| Crystal | Case | Theory | Remark | ²H quadrupolar coupling constant (C_Q) [MHz] | Asymmetry parameter of the nuclear quadrupole interaction |
|---|---|---|---|---|---|
| underdense amorphous InGaZnO4 of density 5.24 g/cm³ | H atom (of a hydroxyl; nearest O at 0.964 and 2.64 Å; its O has Ga at 1.95 Å (which has 5 O), In at 2.28 Å (6 O)) at interstitial H (charge -1; as a hydroxyl; nearest metals Ga at 2.4 Å, Zn at 2.8 Å, In at 2.9 Å, Ga at 3.0 Å and Ga at 3.2 Å) | r²SCAN | such values missed their lab check, which had only other elements; a learned potential made the glass; it may ionize in a larger cell; metals trap two of the electrons, and in HSE06 such forms are almost never as stable as charge +1; includes a lasting rearrangement of the glass | 0.309 | 0.05 |